In2PSb (Cm, No. 8), (010) surface plane, 6.6 Å thick film
functional: HSE06
surface energy per unit area: 0.5 J/m²

HgC4N2H4Br2 (C2/m, No. 12), (100) surface plane, 11.9 Å thick film
functional: HSE06
remark: doubtful: this method may have relaxed the cell to another structure than the given one
computed smallest valence-to-conduction band gap at the same k-point: 4.090 eV

Ir4NbSi3Y2 (P-4m2, No. 115), substitutional Ga on the Si site (5-fold site), 1/12 substitution
functional: HSE06
substitution energy E_sub: 1.1 eV

MgO8Zn7 (R3m, No. 160)
functional: HSE06
computed widest band gap in the vicinity of the Fermi level: 2.576 eV
computed E_LUMO − E_HOMO: 2.576 eV

AuPd2Zn (Fm-3m, No. 225), (110) surface plane, 4.4 Å thick film
functional: WC
remark: doubtful: it includes the strain energy of another functional's geometry
surface energy per unit area: 1.5 J/m²

GeSi2Sn2 (P-1, No. 2), substitutional Bi on the Sn site (next to 1 Ge, 2 Si and 1 Sn), 1/12 substitution
functional: r²SCAN
remark: doubtful: it includes the strain energy of another functional's geometry
substitution energy E_sub: 1.0 eV

Sc4InAl2N7 (Cm), neutral Sc vacancy (site 2 of 4), 42-atom cell, from the pure elements
functional: vdW-DF
remark: doubtful: it includes the strain energy of another functional's geometry
defect formation energy: 8.3 eV

RbAuSeS2 (C2/c), (100) surface, 9.1 Å film
functional: HSE06
remark: doubtful: the cells may differ in a second way, such as a distortion that only some of them made, so their differences needn't come from the stated change
computed smallest valence-to-conduction band gap at the same k-point: 2.538 eV

RhY6Zn5 (Cmmm, No. 65)
functional: GGA-PBEsol
E_f: -0.4 eV/atom

Cu2GeS3 (Imm2, No. 44)
functional: r2SCAN+SOC
mean density of states in a window of roughly ±0.4 eV centred on EF: 0.110 states/eV per atom

zinc-blende BP, substitutional Cu on the B site, 6.25% Cu-doped
functional: HSE06
computed widest band gap in the vicinity of the Fermi level: 1.198 eV
computed E_LUMO − E_HOMO: 0.000 eV
measured: undoped BP (zinc blende, F-43m): band gap 2.0 eV

CuMg4Rh (I422, No. 97)
functional: WC
remark: doubtful: it includes the strain energy of another functional's geometry
E_f: -0.3 eV/atom

BaAg2GeS4 (I222), (001) surface, 8.0 Å film
functional: LDA
remark: doubtful: it includes the strain energy of another functional's geometry
surface energy per unit area: 0.4 J/m²

Cr3FeMo2 (R-3m, No. 166), substitutional W on the Mo site, 1/8 substitution
functional: HSE06
substitution energy E_sub: -0.1 eV

Sn3GeS3Se5 (P3m1), neutral Se vacancy (site 3 of 5), 48-atom cell
functional: TM
remark: doubtful
net spin magnetization integrated over the cell: 0.128 μB
highest spin moment of any atom: 0.022 μB

MnN2W (P63/mmc, No. 194), substitutional Sb on the W site, 1/8 substitution
functional: r2SCAN-L
mean density of states in a window of roughly ±0.4 eV centred on EF: 0.431 states/eV per atom
spin polarization near the Fermi level: -29.52 %
highest spin moment of any atom: 2.456 μB

BaCaIr2O8 (C2, No. 5)
functional: optPBE-vdW
remark: doubtful: the cell and its end members may not have kept one structure
energy of mixing ΔE_mix (reference states: BaIrO4 and CaIrO4, both in space group C2/c): 19.45 meV/atom

AlPt2 (I4/mmm, No. 139)
functional: LDA
mean density of states in a window of roughly ±0.4 eV centred on EF: 0.362 states/eV per atom

Pt3Tm (Pm-3m, No. 221)
functional: GGA-PBEsol
lattice parameter a: 4.041 Å
volumetric mass density: 18.98 g/cm^3
mean nearest-neighbour distance: 2.857 Å
shortest interatomic distance: 2.857 Å
measured: a = 4.042 Å (ordered Cu3Au type)

BaGa3Pt, (100) slab, thickness ≈ 11 Å, Ge substituted for the outermost Ga
functional: HSE12s
work function φ: 3.7 eV

AlCuNiZr (F-43m, No. 216), (110) surface plane, 4.3 Å thick film
functional: EAM (force field)
surface energy per unit area: 1.7 J/m²

Cd3Mg2S4Se (Imm2, No. 44), (010) surface plane, 8.2 Å thick film
functional: r2SCAN+rVV10
remark: doubtful: it includes the strain energy of another functional's geometry
surface energy per unit area: 0.6 J/m²

Rh6VZr (P4/mmm, No. 123), neutral Zr vacancy, supercell of 32 atoms
functional: r²SCAN
mean density of states in a window of roughly ±0.4 eV centred on EF: 0.869 states/eV per atom

CoNiP4W2 (P-3m1, No. 164), (10-10) surface plane, 8.6 Å thick film
functional: PET-OMat-S (machine-learned potential)
surface energy per unit area: 1.6 J/m²